| crystal | symmetry | case | method | remark | top zone-centre optical mode [cm^-1] |
|---|---|---|---|---|---|
| tetragonal ZrGeSb | No. 129 | -1% strain applied along the [001] axis | PBEsol | without LO-TO splitting | 226 |
| rhombohedral TiMnF6 | No. 148 | same cell size and shape as MnNiF6 | r2SCAN | without LO-TO splitting | 612 |
| trigonal In3AsSb2 | No. 156 | same cell size and shape as In3PSb2 | r2SCAN | without LO-TO splitting | 213 |
| Ba2Ag5AsSe5S | Cm | - | PBEsol | without LO-TO splitting | 254 |